Computed values

SnZnCu2SeTe3 (Cm) (+3% biaxial strain in the (001) plane, other dimensions held) was studied in HSE06, where its E_strained − E_unstrained equals 16.02 meV atom⁻¹ and its ⟨σ_∥⟩ (tension positive) equals 2.902 GPa. RbTaSCl4 (C2) (+1% biaxial strain in the (010) plane) was studied in r2SCAN, where its E_strained − E_unstrained equals 0.361 meV atom⁻¹ and its ⟨σ_∥⟩ (tension positive) equals 0.196 GPa. Within PBEsol, CdZn4SeTe4 (R3m) (-1.2% biaxial strain in the (10-10) plane) is found to have an E_strained − E_unstrained of 2.243 meV atom⁻¹ and a ⟨σ_∥⟩ (tension positive) of -1.081 GPa. zinc-blende Si0.5Ge0.5 (+2.4% uniaxial strain along [001]) was studied in GFN1-xTB (tight binding), where its E_strained − E_unstrained equals 3.241 meV atom⁻¹ and its uniaxial stress (tension positive) equals 1.915 GPa. Within r2SCAN, ordered Sr0.75Ca0.25Se2 (P2) (+1.6% uniaxial strain along [001]) is found to have an E_strained − E_unstrained of 0.661 meV atom⁻¹ and a uniaxial stress (tension positive) of 0.462 GPa. ordered Sc0.5In0.5N (C2/m) (+2.4% uniaxial strain along [001]) was studied in PET-OMat-S (machine-learned potential), where its E_strained − E_unstrained equals 5.142 meV atom⁻¹ and its uniaxial stress (tension positive) equals 5.450 GPa. Cs2GeP2 (Ibam) (-1.2% biaxial strain in the (100) plane) was studied in LDA, where its E_strained − E_unstrained equals 1.844 meV atom⁻¹ and its ⟨σ_∥⟩ (tension positive) equals -0.757 GPa. anticotunnite Li2O (+1.6% uniaxial strain along [100], other dimensions held) was studied in LDA, where its E_strained − E_unstrained equals 1.105 meV atom⁻¹ and its uniaxial stress (tension positive) equals 3.155 GPa. Within PET-OMat-S+D3(BJ) (machine-learned potential), tetradymite-type Bi2Te2Se (R-3m) (+3% uniaxial strain along [1-100], other dimensions held) is found to have an E_strained − E_unstrained of 6.343 meV atom⁻¹ and a uniaxial stress (tension positive) of 2.102 GPa. Within PET-MAD-S 1.6 (machine-learned potential), Li2HgSiSe2Te2 (Fmm2) (+3.6% shear strain between [010] and [100]) is found to have an E_strained − E_unstrained of 0.988 meV atom⁻¹ and a shearing stress of 0.337 GPa. Within HISS, WC-type ZrS (+2% biaxial strain in the (10-10) plane, other dimensions held) is found to have an E_strained − E_unstrained of 16.27 meV atom⁻¹ and a ⟨σ_∥⟩ (tension positive) of 7.135 GPa. Within CHGNet 0.3.0 (machine-learned potential), Ga3AlCaO7 (P1) (+1% uniaxial strain along [010]) is found to have an E_strained − E_unstrained of 0.261 meV atom⁻¹ and a uniaxial stress (tension positive) of 0.607 GPa. rock-salt InAs (Fm-3m) (-3% uniaxial strain along [110]) was studied in HISS (remark: doubtful), where its E_strained − E_unstrained equals 5.669 meV atom⁻¹. Within r2SCAN, h-BN-type MgO (+1.5% biaxial strain in the (11-20) plane) is found to have an E_strained − E_unstrained of 2.948 meV atom⁻¹ and a ⟨σ_∥⟩ (tension positive) of 3.057 GPa. PtSnHfSe6 (R3) (+2.4% biaxial strain in the (0001) plane) was studied in PET-OMat-S+D3(BJ) (machine-learned potential), where its E_strained − E_unstrained equals 8.735 meV atom⁻¹ and its ⟨σ_∥⟩ (tension positive) equals 2.370 GPa. ordered ZnSe0.75Te0.25 (Pmm2) (+3.6% shear strain between [100] and [001]) was studied in LDA, where its E_strained − E_unstrained equals 1.443 meV atom⁻¹ and its shearing stress equals 0.583 GPa.